Calculations on Ca4 O8 Si1 Ti1 (space group Cmmm, #65) with DFT (LDA) (remark: doubtful: it includes the strain energy of another functional's geometry) yield a ΔE_mix vs. I4/mmm Ca2SiO4 and I4/mmm Ca2TiO4 of -23.19 meV/atom.